First-principles data

otherwise clean Si(001)-2×1, reaction SiH2Cl* → SiHCl* + H* (decomposition of an adsorbed fragment; the group's H moves to a surface Si atom that is three or more bonds from its site, and its Si atom bonds to a surface Si atom that is two bonds from its site) at the two atoms of one dimer (Si-SiH2Cl and Si-Cl), 2.36 nm² cell
functional: HSE06-D3(BJ)//r2SCAN+rVV10
remark: not checked against measurements; a bare dimer is flat rather than buckled in some state
reaction energy: -0.53 eV
reaction energy (to the product, at the best site found): -0.83 eV

TiN(111) capped by 1 ML O in the next-layer N positions, with one in three O bearing H, MoCl5 adsorbed, 0.93 nm² periodic slab model
functional: transition-state theory on optB88-vdW//r2SCAN+rVV10
remark: not checked against measurements; includes a rearrangement of the surface
Arrhenius activation energy of molecular desorption (250 °C): 2.00 eV
log10 of the rate constant of molecular desorption in s⁻¹ (150 °C): -6.0
log10 of the rate constant of molecular desorption in s⁻¹ (250 °C): -1.4
log10 of the rate constant of molecular desorption in s⁻¹ (350 °C): 1.6
log10 of the rate constant of molecular desorption in s⁻¹ (450 °C): 3.9

beta-Si3N4 (space group P63/m), Ti on Si's site next to interstitial H, charge -1, Cs symmetry, local vibrational mode: the 4th highest of 8, mostly of atoms other than the defect's H
functional: DFT-r2SCAN
remark: may lie within the host's longitudinal optical band
harmonic wavenumber: 1187 cm-1

reaction Me-amd* → CH3NC(CH3)NCH2* + H* on Ru(10-11), Me-amd: N,N'-dimethylacetamidinate
functional: rev-vdW-DF2
remark: this method missed its lab check
activation barrier from the adsorbed reactant: 0.66 eV

elementary step CHCCCH2CHC* + * → CHCCCHCHC* + H* on Rh(211)
functional: rev-vdW-DF2
C-H distance in the transition state (breaking bond): 1.48 Å
magnitude of the transition state's imaginary frequency (rigid slab): 945 cm-1
net Bader charge on the adsorbate in the transition state: -0.84 e
zero-point correction to the forward barrier: -0.17 eV

hexafluorobutadiene adsorbed on 4H-SiC(0001), with one OH on each top Si atom, associative (non-dissociative) adsorption at 1.02 nm⁻²
functional: HSE06-D3//r2SCAN+rVV10
remark: not checked against measurements; an idealized termination
adsorption energy (negative if bound): -0.36 eV

indium gallium zinc oxide InGaZnO4 (space group P2/m, monoclinic), W substituting for Ga, +3 charge state, Ga and Zn arranged in ordered rows
functional: DFT-r2SCAN
remark: such values missed their lab check, which had only other elements
initial-state Ga 2p binding-energy shift from the perfect crystal (one atom 3.3 Å from the defect's centre): 1.31 eV
initial-state Zn 2p binding-energy shift from the perfect crystal (mean over 2 atoms 3.4 Å from the defect's centre, the 3rd highest in value of 3 sorts there): 1.21 eV
initial-state Zn 2p binding-energy shift from the perfect crystal (mean over 2 atoms 3.4 Å from the defect's centre, the 2nd highest in value of 3 sorts there): 1.27 eV
initial-state Zn 2p binding-energy shift from the perfect crystal (mean over 2 atoms 3.4 Å from the defect's centre, the highest in value of 3 sorts there): 1.35 eV
initial-state Ga 2p binding-energy shift from the perfect crystal (mean over 2 atoms 3.4 Å from the defect's centre): 1.21 eV
initial-state In 3d binding-energy shift from the perfect crystal (one atom 3.7 Å from the defect's centre): 0.99 eV

Mo(CH3)Cl adsorbed on Mo(321)
functional: rev-vdW-DF2
remark: this method missed its lab check
formation energy (against Mo(s), CH4(g), HCl(g) and H2(g)): -1.80 eV